First-principles data

Crystal & Symmetry & Case & Functional & Remark & Result \\
\hline
TiAl3-type Ga$_{3}$Nb & - & +0.8% uniaxial strain along [001] & r2SCAN & - & σ$_{uniaxial}$ (tensile > 0) 2.020 GPa \\
CrPdFeNi₃ & R3m, #160 & - & PBEsol & not the ground state; doubtful: the cells may be in different spin or electronic states, so their differences needn't come from the stated change & alloy formation enthalpy from the F$\bar{4}$3m parent compounds CrPdNi$_{4}$ and CrPdFe$_{4}$ 50.79 meV per atom \\
Au6Sb3Te2Se & Cm & - & mBEEF & - & heat of formation -0.12 eV atom⁻¹ \\
orthorhombic CGe$_{3}$Si$_{2}$ & Imm2, No. 44 & - & PBEsol+SOC & - & density of states N(E) averaged over approximately E$_{F}$ ± 0.2 eV 0.044 states/eV per atom \\
trigonal potassium sodium molybdenum oxide K$_{3}$NaMo$_{2}$O$_{8}$ & P$\bar{3}$m1, No. 164 & - & GW (G₀W₀@r²SCAN) & - & theoretical band-gap energy 7.22 eV \\
SnSi2Ge3 & P3m1 & -1.5% biaxial strain in the (0001) plane, other dimensions held & PBEsol & - & average nearest-neighbor distance ⟨d$_{NN}$⟩ 2.429 Å; minimum first-shell distance around Si 2.394 Å; longest Si–neighbour distance in the first coordination sphere 2.579 Å \\
Li3NbSe2Te2 & Cmm2 & - & r2SCAN & without LO-TO splitting & ω$_{max}$(Γ) 395 1/cm \\
In6BiSb2Te2Se & C2/m & - & GAM & - & heat of formation 0.03 eV atom⁻¹ \\
Au3VTe4 & P-43m & - & RS-DDH & - & theoretical band-gap energy 0.95 eV \\
Ni2AuCu & Cmmm & - & HSE06 & doubtful & heat of formation -0.05 eV atom⁻¹ \\
Ni2AuZn & C2/m & - & HSE06 & doubtful: the cell isn't fully relaxed & net spin moment 0.38 μB per atom \\
Ti2IrSi5 & C222 & on the lattice of Ti2IrAl5 & HSE06 & - & theoretical band-gap energy 0.00 eV \\
rhombohedral thallium lanthanum telluride TlLaTe$_{2}$ & R3m, No. 160 & - & PET-MAD-S 1.6 (machine-learned potential) & without LO-TO splitting & ω$_{max}$(Γ) 120 1/cm \\
hexagonal barium nickel copper arsenide Ba$_{2}$NiCuAs$_{2}$ & P$\bar{6}$m2, No. 187 & - & PET-OMat-S (machine-learned potential) & - & second-order elastic constant C$_{44}$ 27.36 GPa; Poisson's ratio from the Hill-averaged bulk and shear moduli 0.275; polycrystalline longitudinal elastic wave velocity v$_{l}$ 3.952 km s⁻¹; polycrystalline transverse sound velocity 2.201 km s⁻¹; elastic Debye temperature θ$_{D}$ 249.5 K \\
orthorhombic magnesium mercury sulfide MgHgS$_{2}$ & Pmn2$_{1}$, No. 31 & - & HSE06 & - & volume 24.2 Å^3/atom \\
WMoRu2 & Cmmm & - & PET-OMAD-S (machine-learned potential) & - & modulus of rigidity (Hill average) 106.7 GPa; Hill-averaged Young's modulus 286.4 GPa; Poisson's ratio from the Hill-averaged bulk and shear moduli 0.342; polycrystalline longitudinal elastic wave velocity v$_{l}$ 5.664 km s⁻¹; polycrystalline transverse sound velocity 2.776 km s⁻¹; elastic Debye temperature θ$_{D}$ 381.1 K \\